First-principles data

Formula, System, Method, Remark, Ir-O distance in the transition state (breaking bond) [Å], Net Bader charge on the adsorbate in the transition state [e], Zero-point correction to the forward barrier [eV]
reaction Ir(acac)(CO)2* → Ir(CO)2* + acac* on Ir(111) precovered with 1.2 acac per nm², "1.61 nm² cell, acac: acetylacetonate", rev-vdW-DF2, the saddle has no imaginary mode on a rigid slab; DFT didn't follow the whole path, 2.42, -0.51, -0.04